Calculated properties

FeCo2Zn3 (Cmmm) by PBEsol -> N(E) within ~0.2 eV of E_F 1.056 states/eV per atom, spin polarization near the Fermi level -71.72 %, largest atomic spin magnetic moment 2.455 μB